- BaLaZn2Sb2 in P-3m1: vdW-DF3-opt2 DOS near EF (about ±0.2 eV) 0.587 states/eV per atom
- C2Mo2Nb in R-3m: PBEsol wavenumber of the lowest-lying optical phonon at the Brillouin zone centre (negative if imaginary) 115.3 cm-1
- Co4Fe6NiPt in C2/m: PBEsol mass per unit volume 9.939 g/cm³, ⟨dNN⟩ 2.433 Å, length of lattice vector a 7.699 Å, c-axis lattice parameter 6.028 Å, β angle of the conventional unit cell 108.5 degrees, Pt-site bond length averaged over the 12 nearest neighbours 2.574 Å
- Ge3Sn5 in P1: r²SCAN formation energy per atom 0.15 eV/atom
- AlAs2Ga3InSb3 in Cm: CAM-B3LYP theoretical Eg (direct) 3.361 eV
- Cs2SnSrTe4 in I-42m: PBEsol average volume per atom 40.5 Å³ per atom
- F3K2Li in C2/c: PBEsol direction-averaged optical dielectric constant 2.027, direction-averaged n(0) 1.424
- Ag2H2OS in Pmn21: rev-vdW-DF2 hole conductivity effective mass (directional harmonic mean) 0.742 m0